Calculations on rhombohedral InSe (reaction: release_Se) with the RPA on a reaction (on r2SCAN's orbitals) yield an energy cost of releasing solid selenium (RPA) of 1.24 eV per Se atom.